Computed values

formula, symmetry, system, theory, result
Cs₂PoBr₆, #225, start: HSE06, G0W0@HSE06, smallest direct quasiparticle gap from G0W0 on top of HSE06 4.57 eV; excess of the smallest direct quasiparticle bandgap over the fundamental one in one-shot GW from HSE06 0.32 eV
ZrFeCo, #74, -, "r2SCAN, from the Fermi surface", average plasma frequency ω_p 3.49 eV